Simulation summary

We ran RPBE on a NiAs-type CuSn(11-22) slab (slab: large) and found that its adsorption energy of H by RPBE is 0.26 eV.
When a Cu<sub>2</sub>ZnSiSe<sub>3</sub>S(010) slab (Pc, #7) is calculated with RPBE, the adsorption energy of H by RPBE is 1.11 eV.
We ran RPBE on a Mn<sub>2</sub>Fe<sub>21</sub>B<sub>6</sub>(111) slab (Fm-3m, #225) and found that its adsorption energy of H by RPBE is -0.56 eV, its adsorption energy of CH3 by RPBE is 0.57 eV and its adsorption energy of H less that of CH3 by RPBE is -1.13 eV.
We ran RPBE on a Zr<sub>6</sub>NiAl<sub>2</sub>(11-20) slab (P-62m, #189) and found that its adsorption energy of H by RPBE is -1.10 eV.
When a Hf<sub>2</sub>Sb<sub>3</sub>Te(20-1) slab (Cm, #8) is calculated with RPBE, the adsorption energy of H by RPBE is 0.168 eV.
When the (10-14) surface of TiNbC2 (R-3m) is calculated with RPBE, the adsorption energy of H by RPBE is 0.11 eV, the adsorption energy of N by RPBE is 0.33 eV and the adsorption energy of H less that of N by RPBE is -0.23 eV.
When a Fe<sub>2</sub>RhB<sub>2</sub>(211) slab (P4/mbm, #127) is calculated with RPBE, the adsorption energy of H by RPBE is -0.30 eV, the adsorption energy of S by RPBE is -1.53 eV and the adsorption energy of H less that of S by RPBE is 1.24 eV.
When a CaMgS<sub>2</sub>(10-14) slab (R-3m, #166) is calculated with RPBE, the adsorption energy of H by RPBE is 1.93 eV.